Calculated properties

* cubic Ba3 Cl8 Pb1 (Pm$\bar{3}$m): r2SCAN+rVV10 calculated energy gap 4.49 eV
* monoclinic tin(IV) sulfide (SnS$_{2}$) (Pc): a calculation of effective masses (r2SCAN on HSE06+D3's structure, without spin-orbit coupling) ⟨m$_{h}$*⟩ 1.50 mₑ, electron density-of-states effective mass 0.81 mₑ, electron effective mass in the lightest direction 0.41 mₑ, electron effective mass in the heaviest direction 0.85 mₑ, vertical energy gap from the conduction band edge to the next band up 0.31 eV, valence-band DOS effective mass 2.90 mₑ
* orthorhombic Pt1 S1 Sb1 (Pca2$_{1}$): r2SCAN width of the photon-energy interval showing hyperbolic behaviour 0.17 eV, C* value in CIELAB colour space 5, lightness L* 73, CIELAB red–green component 3, CIELAB b* 4, minimum plasma energy over polarizations 1.65 eV
* KN3 (C2/m): r2SCAN ΔE$_{f}$ -0.17 eV atom⁻¹; vs measured: KN3 (I4/mcm): formation enthalpy = -1.4 kJ/mol (298 K)
* Li2PtH4 (I4/mmm): r2SCAN+rVV10 pressure coefficient of the mean refractive index 33.68 10⁻³ per GPa, maximum stress-optic coefficient 29.7 per TPa, maximum acousto-optic figure of merit M$_{2}$ for longitudinal waves 104.13 10⁻¹⁵ s³/kg, max. Brillouin FOM (n⁷p²/ρv) 2248.7 10⁻⁹ m² s/kg
* Ca4Yb (P63/mmc): r2SCAN+rVV10 average volume per atom 41.4 Å³ per atom
* antiperovskite K$_{3}$OBr: HSE06 calculated energy gap 2.20 eV
* LiScRuSn (F-43m): PBE density ρ 6.62 g/cm³, energy relative to competing phases 35 meV per atom, E$_{coh}$ per atom 4.37 eV atom⁻¹, DOS at the Fermi level 0.83 per eV per atom
* NiAs-type BeTe (P63/mmc): r2SCAN+rVV10 magnetic moment 0.00 μB/atom
* orthorhombic thallium(I) chloride (TlCl) (Cmcm): G0W0 from r2SCAN (with r2SCAN's spin-orbit coupling added) calculated G0W0+SOC direct band gap 3.87 eV, calculated ΔE$_{g}$ (direct minus fundamental, SOC-corrected G0W0) 0.13 eV
* orthorhombic Mn1 N3 Tb2 (Immm): derived from VASP (r2SCAN) and from harmonic phonons (PBEsol) harmonic volumetric specific heat at 298 K calculated with PBEsol 2.55 MJ/(m³·K)
* trigonal Ag3 H1 Li2 (P$\bar{3}$m1): optB86b-vdW density ρ 6.77 g/cm³, energy relative to competing phases 59 meV per atom, DOS at the Fermi level 0.20 per eV per atom
* monoclinic Au1 Bi2 Ge1 Te5 (P2/m): r2SCAN+rVV10 density ρ 7.54 g/cm³, energy relative to competing phases 62 meV per atom, E$_{coh}$ per atom 2.96 eV atom⁻¹
* orthorhombic Cu1 Si1 Ti1 (Pnma): r2SCAN+rVV10, from the optical spectrum intraband plasma energy ħω_p 2.69 eV
* triclinic O10 Si3 Sr2 Zr1 (P$\bar{1}$): r2SCAN (remark: without LO-TO splitting) highest optical phonon frequency at Γ 984 1/cm
* monoclinic As1 H2 K1 (P2$_{1}$/m): r2SCAN ΔE$_{f}$ -0.30 eV atom⁻¹